Computed values

Rb$_{2}$Sr$_{4}$Bi$_{2}$O$_{9}$F (Pmmm), pair arrangement: intermediate by r²SCAN (remark: doubtful: the cell's symmetry or starting geometry may have kept it from a lower structure) => interaction energy of the pair (negative for attraction) 0.368 eV
Sr$_{2}$NiPt$_{5}$Ga$_{8}$ (Cm), pair arrangement: intermediate by rev-vdW-DF2 (remark: doubtful: it includes the strain energy of another functional's geometry) => interaction energy of the pair (negative for attraction) -0.218 eV
Ru2Zn11In (P1), close pair by optB88-vdW (remark: doubtful: it includes the strain energy of another functional's geometry) => interaction energy of the pair (negative for attraction) 0.015 eV
In$_{2}$Ga$_{5}$GeP$_{2}$Sb$_{6}$ (P1), two solute atoms far from each other by HSE06 (remark: doubtful: it includes the strain energy of another functional's geometry) => interaction energy of the pair (negative for attraction) -0.169 eV